{"compound": "Pt2Ga3", "space_group": "P-3m1", "method": "DFT (r2SCAN)", "electron-phonon resistivity at 300 K [uOhm cm]": 22}
{"compound": "Pd4Cu3In", "space_group": "I4/mmm", "method": "DFT (r2SCAN)", "electron-phonon resistivity at 300 K [uOhm cm]": 4}
{"compound": "SrMg4Ge", "space_group": "Cmcm", "method": "DFT (r2SCAN)", "electron-phonon resistivity at 300 K [uOhm cm]": 18}
{"compound": "NaMg3N", "space_group": "P63/mmc", "method": "DFT (PBEsol)", "electron-phonon resistivity at 300 K [uOhm cm]": 41}
{"compound": "La2CF", "space_group": "P-3m1", "method": "DFT (PBEsol)", "electron-phonon resistivity at 300 K [uOhm cm]": 145}
{"compound": "NaTaWB6", "space_group": "R3m", "method": "DFT (r2SCAN)", "electron-phonon resistivity at 300 K [uOhm cm]": 16}
{"compound": "NbVRe2", "space_group": "Fm-3m", "method": "DFT (PBEsol)", "electron-phonon resistivity at 300 K [uOhm cm]": 13}
{"compound": "rock salt thorium nitride", "method": "DFT (PBEsol)", "electron-phonon resistivity at 300 K [uOhm cm]": 12, "measured": "resistivity = 20 μΩ cm (fcc)"}